Formula, Space group, System, Method, Remark, Result
monoclinic HfO2, P21/c, "N on O's site, in its lowest form at each charge", DD-r2SCAN, not checked against measurements, "relaxation volume (charge -1, Fermi level at the valence band top) 3.6 Å³; relaxation volume (charge -1, Fermi level at the conduction band bottom) 2.3 Å³; slope of the formation energy with tensile biaxial strain in the (001) plane (charge -1, Fermi level at the valence band top) -58 meV/%; slope of the formation energy with tensile strain under uniaxial stress along [100] (charge -1, Fermi level at the valence band top) -64 meV/%"
CoSi2, Fm-3m, Co vacancy, r²SCAN, -, relaxation volume (192-site supercell) -4.0 Å³; distance from the vacant site to the nearest Si atom 2.28 Å
hexagonal germanium(IV) oxide, -, "B atom occupying a Ge lattice site, charge-state-specific ground-state geometry", DD-r2SCAN, not checked against measurements, relaxation volume (charge 0) -9.2 Å³
α-quartz SiO2, P3221, "interstitial K, in its lowest form at each charge", r²SCAN, depends on the cell's size; not checked against measurements, "relaxation volume (charge +1, Fermi level at the valence band top) 32.0 Å³; relaxation volume (charge +1, Fermi level at the conduction band bottom) 46.9 Å³; slope of the formation energy with tensile biaxial strain in the (001) plane (charge +1, Fermi level at the valence band top) -157 meV/%; slope of the formation energy with tensile strain under uniaxial stress along [100] (charge +1, Fermi level at the valence band top, minimum over orientations) -85 meV/%; slope of the formation energy with tensile strain under uniaxial stress along [100] (charge +1, Fermi level at the valence band top, maximum over orientations) -27 meV/%"
diamond cubic elemental silicon, -, "interstitial Cr, charge-state-specific ground-state geometry", HSE, -, "relaxation volume (charge +1, Fermi level at the valence band top) 8.9 Å³; relaxation volume (charge +1, Fermi level at the conduction band bottom) 6.0 Å³; slope of the formation energy with tensile biaxial strain in the (001) plane (charge +1, Fermi level at the valence band top) -68 meV/%; slope of the formation energy with tensile strain under uniaxial stress along [110] (charge +1, Fermi level at the valence band top) -32 meV/%"
β-Ga2O3, C2/m, "Ge on Ga's site next to interstitial O, in its lowest form at each charge", r²SCAN, not checked against measurements, "relaxation volume (charge +1, Fermi level at the valence band top) 7.2 Å³; relaxation volume (charge +1, Fermi level at the conduction band bottom) 14.4 Å³; slope of the formation energy with tensile biaxial strain in the (001) plane (charge +1, Fermi level at the valence band top) -119 meV/%; slope of the formation energy with tensile strain under uniaxial stress along [100] (charge +1, Fermi level at the valence band top) 22 meV/%"
α-aluminum(III) oxide, -, "interstitial N, charge-state-specific ground-state geometry", DD-r2SCAN, not checked against measurements, relaxation volume (charge 0) 9.3 Å³
cubic yttrium sesquioxide, "Ia-3, cubic", "oxygen–yttrium divacancy, charge-state-specific ground-state geometry", DD-r2SCAN, a doubtful electronic state; not checked against measurements, "relaxation volume (charge -3, Fermi level at the valence band top) 13.7 Å³; relaxation volume (charge -3, Fermi level at the conduction band bottom) -0.4 Å³; slope of the formation energy with tensile biaxial strain in the (001) plane (charge -3, Fermi level at the valence band top, minimum over orientations) -135 meV/%; slope of the formation energy with tensile biaxial strain in the (001) plane (charge -3, Fermi level at the valence band top, maximum over orientations) -130 meV/%; slope of the formation energy with tensile strain under uniaxial stress along [110] (charge -3, Fermi level at the valence band top, minimum over orientations) -112 meV/%; slope of the formation energy with tensile strain under uniaxial stress along [110] (charge -3, Fermi level at the valence band top, maximum over orientations) 1 meV/%"
hexagonal lanthanum sesquioxide, "P-3m1, trigonal", "N atom occupying an O lattice site neighboring an O vacancy defect, in the lowest-energy configuration along its migration path", HSE, a rival form or path lies close; not checked against measurements, "relaxation volume (charge -1, Fermi level at the valence band top) 10.6 Å³; relaxation volume (charge -1, Fermi level at the conduction band bottom) 9.8 Å³"
beta-trisilicon tetranitride, -, "Tc atom occupying a Si lattice site, charge-state-specific ground-state geometry", DD-r2SCAN, not checked against measurements, "relaxation volume (charge -1, Fermi level at the valence band top) 8.6 Å³; relaxation volume (charge -1, Fermi level at the conduction band bottom) 6.3 Å³; slope of the formation energy with tensile biaxial strain in the (001) plane (charge -1, Fermi level at the valence band top) -162 meV/%; slope of the formation energy with tensile strain under uniaxial stress along [100] (charge -1, Fermi level at the valence band top, minimum over orientations) -128 meV/%; slope of the formation energy with tensile strain under uniaxial stress along [100] (charge -1, Fermi level at the valence band top, maximum over orientations) -6 meV/%"
wurtzite gallium mononitride, "P63mc, hexagonal", "Ge atom occupying a Ga lattice site neighboring a Ga vacancy defect, charge-state-specific ground-state geometry", DD-r2SCAN, not checked against measurements, "relaxation volume (charge -1, Fermi level at the valence band top) 1.2 Å³; relaxation volume (charge -1, Fermi level at the conduction band bottom) -4.8 Å³; slope of the formation energy with tensile biaxial strain in the (001) plane (charge -1, Fermi level at the valence band top) -39 meV/%; slope of the formation energy with tensile strain under uniaxial stress along [100] (charge -1, Fermi level at the valence band top, minimum over orientations) -17 meV/%; slope of the formation energy with tensile strain under uniaxial stress along [100] (charge -1, Fermi level at the valence band top, maximum over orientations) -12 meV/%"
BN, F-43m, "interstitial C, in the lowest form on its migration path", GGA-PBEsol, not checked against measurements, "relaxation volume (charge +2, Fermi level at the valence band top) 11.0 Å³; relaxation volume (charge +2, Fermi level at the conduction band bottom) 11.8 Å³"
hexagonal titanium, "P63/mmc, hexagonal", "diffusion of interstitial O, at the highest-energy saddle point for 3D diffusion, O coordinated by 4 Ti", r²SCAN, "rough, from a coarse k-mesh", relaxation volume 9.8 Å³
anatase TiO2, I41/amd, "Mg on Ti's site next to a vacancy of O, in its lowest form at each charge", DD-r2SCAN, not checked against measurements, "relaxation volume (charge 0) 4.5 Å³; slope of the formation energy with tensile biaxial strain in the (001) plane (charge 0) -49 meV/%; slope of the formation energy with tensile strain under uniaxial stress along [100] (charge 0, minimum over orientations) -58 meV/%; slope of the formation energy with tensile strain under uniaxial stress along [100] (charge 0, maximum over orientations) 19 meV/%"
monoclinic hafnium zirconate, "Pc, monoclinic", "interstitial As, ordered alloy, lowest-energy configuration along the migration path", r²SCAN, a rival form or path lies close; not checked against measurements, "relaxation volume (charge -1, Fermi level at the valence band top) 23.1 Å³; relaxation volume (charge -1, Fermi level at the conduction band bottom) 21.0 Å³"
monoclinic zirconium(IV) oxide, "P21/c, monoclinic", "N atom occupying an O lattice site neighboring interstitial H, charge-state-specific ground-state geometry", DD-r2SCAN, not checked against measurements, "relaxation volume (charge +2, Fermi level at the valence band top) 2.4 Å³; relaxation volume (charge +2, Fermi level at the conduction band bottom) 3.0 Å³; slope of the formation energy with tensile biaxial strain in the (001) plane (charge +2, Fermi level at the valence band top) -21 meV/%; slope of the formation energy with tensile strain under uniaxial stress along [100] (charge +2, Fermi level at the valence band top) 30 meV/%"